Simulation summary

Compound, Space group, Case, Method, Calculated electronic band gap [eV]
Rh₃Si(101), "I4/mcm, no. 140", d_slab = 8.6 Å, HSE, 0.00